| Compound | Space group | System | Functional | Result | measured |
|---|---|---|---|---|---|
| C4H10N2S4 | P21/c | - | r2SCAN+D3(BJ) | density ρ 1.459 g/cm^3; mean NN distance 1.218 Å; lattice parameter along the a axis 4.066 Å; b 9.323 Å; lattice constant c 12.90 Å; lattice parameter β (conventional cell) 93.58 deg | - |
| potassium tantalum oxide | Pm-3m | shear strain of +1.5% between the [110] and [001] directions | DD-RSH-CAM | calculated electronic band gap 4.23 eV | unstrained KTaO3 (Pm-3m): band gap 3.4 eV |